Calculated properties

r2SCAN+rVV10 gives fcc Au(100) grown on cubic IrP3(100) a minimum distance across the interface d_min of 2.34 Å and an interface dipole Δ of -0.281 eV.
DFT-r2SCAN predicts that CsRb2LuNb2O8 in P-3m1 has an electronic dielectric permittivity εel (r2SCAN meta-GGA) of 3.14.
r2SCAN+rVV10 predicts that Fm-3m MgO(100) on Fdd2 Ba3P4(110) has a work of separation of 0.452 J m⁻², a minimum distance across the interface d_min of 2.77 Å and an interface dipole Δ of 0.0207 eV.
DFT-r2SCAN gives rhombohedral NH4NaLi2Lu2Be2ScF17 in R3, no. 146 an enthalpy of formation of -3.2 eV per atom.
r2SCAN+rVV10 gives Mo(110) on a Mg2SiO4(100) substrate an interface distance d_int of 2.33 Å.
r2SCAN+rVV10 predicts that I4/mmm Ba2ZrO4(110) on P-4m2 CdZnTe2(100) [zincblende (110)] has a work of separation of 0.664 J m⁻², a minimum distance across the interface d_min of 1.91 Å and an interface dipole Δ of -0.838 eV.
r2SCAN+rVV10 gives body-centered tetragonal In(101) grown on α-Mg3Sb2(0001) (remark: this method failed a lab check: work of separation) a work of separation of 0.826 J m⁻².
r2SCAN+rVV10 with HSE06 band edges gives Fe(110) on a CaWO4(001) substrate an n-SBH of 1.25 eV.
r2SCAN+rVV10 with HSE06 band edges predicts that a cubic LaH2(110) contact on cubic SrF2(110), coincidence cell 3 (remark: this method failed a lab check: a barrier's change between two metals on one substrate) has an n-SBH of 1.39 eV and a p-SBH of 7.68 eV.
r2SCAN+rVV10 predicts that hexagonal CdS(10-10) grown on rock-salt MgO(100) has a work of separation of 0.425 J m⁻², a minimum distance across the interface d_min of 2.36 Å and an interface dipole Δ of 1.09 eV.
r2SCAN+rVV10 gives CsCl-type HoHg(100) grown on cubic CaO(100) (remark: this method failed a lab check: work of separation) a work of separation of 0.957 J m⁻².
r2SCAN+rVV10 with HSE06 band edges predicts that a fcc Pt(100) contact on cubic LiCl(100) (remark: this method failed a lab check: a barrier's change between two metals on one substrate) has an n-SBH of 4.43 eV and a p-SBH of 3.46 eV.
r2SCAN+rVV10 gives Ir(001) on a Pb-terminated PbTiO3(100) substrate an interface distance d_int of 2.39 Å.
r2SCAN+rVV10 with HSE06 band edges predicts that an orthorhombic ZrSi(010) contact on cubic ZnS(110), coincidence cell 2 (remark: this method failed a lab check: a barrier's change between two metals on one substrate) has an n-SBH of 1.75 eV and a p-SBH of 1.66 eV.
DFT-PBEsol predicts that Hf2OsZn in Fm-3m has a magnetic moment of 0.0 μB/atom.
r2SCAN+rVV10 gives orthorhombic ReBa3N4Br in Pnma, no. 62 a K0 of 58 GPa.
DFT-r2SCAN gives chalcopyrite CuBS2 a K0 of 123 GPa.
DFT-r2SCAN gives monoclinic Ge2Si2O7 in C2/c, no. 15 a shear modulus G of 22 GPa and an elastic modulus of 52 GPa.
DFT-r2SCAN predicts that Hf4AlC3 in P63/mmc has a volume of 15 Å^3/atom.
r2SCAN+rVV10 predicts that monoclinic Ta4CN in C2/m, no. 12 has a mass per unit volume of 15.39 g/cm³, an energy above the convex hull of competing phases of 47 meV per atom, an E_coh per atom of 8.51 eV per atom and a total DOS at the Fermi energy of 0.38 per eV per atom.
r2SCAN+rVV10 predicts that bcc Mo(100) grown on rock-salt LiF(100) (remark: this method failed a lab check: work of separation) has a work of separation of 0.579 J m⁻².
HSE06 + SOC gives GaP0.375Sb0.625/AlAs0.5P0.5 on GaAs(001) a conduction band offset (second layer relative to the first layer) of -0.408 eV, a valence band offset (first layer relative to the second layer) of 1.41 eV, a calculated energy gap of the first layer of 0.919 eV and a calculated energy gap of the second layer of 1.92 eV.
G0W0 from r2SCAN (with r2SCAN's spin-orbit coupling added) gives trigonal Nb2YRb2CsO8 in P-3m1, no. 164 a smallest direct bandgap in single-shot GW (G₀W₀) with spin–orbit effects of 6.99 eV and a calculated energy difference between the lowest direct and fundamental quasiparticle gaps (G₀W₀ including spin–orbit coupling) of 0.08 eV.
r2SCAN with HSE06 band edges gives Y3Si5 on a Si(111) substrate an n-SBH of 0.193 eV and a p-SBH of 0.926 eV.
DFT-PBEsol predicts that monoclinic Ta2BiY3O12 in P2/c, no. 13 has a magnetic moment of 0.0 μB/atom.
DFT-HSE06 predicts that tetragonal Cd5Tl2Te3F6 in I-4m2, no. 119 has a calculated smallest direct band-gap energy Eg,dir of 2.20 eV and a calculated band gap with SOC of 1.90 eV.
r2SCAN+rVV10 gives Fm-3m Cu(100) on Fm-3m NaI(100) a minimum distance across the interface d_min of 2.84 Å and an interface dipole Δ of 1.24 eV.
r2SCAN+rVV10 with HSE06 band edges gives a SiH/In2Se3-oct van der Waals heterostructure (remark: unreliable, as it has next to no gap) a conduction band offset (top layer relative to the bottom layer) of 2.57 eV.
r2SCAN+rVV10 with HSE06 band edges predicts that TiO2(100) [P42/mnm] on a hexagonal MoSe2(0001) substrate, coincidence cell 2 has a valence band offset (film relative to the substrate) of -2.67 eV and a conduction band offset (film relative to the substrate) of -0.701 eV.
r2SCAN+rVV10 predicts that cubic Li2Te(110) grown on cubic BaS(100) has a work of separation of 0.548 J m⁻², a minimum distance across the interface d_min of 2.53 Å and an interface dipole Δ of 1.56 eV.
DFT-r2SCAN gives hexagonal Al12LaO19 in P63/mmc, no. 194 a volume of 9 Å^3/atom.
r2SCAN+rVV10 gives CsCl-type PrCd(100) grown on cubic CaO(100) (remark: this method failed a lab check: work of separation) a work of separation of 0.724 J m⁻².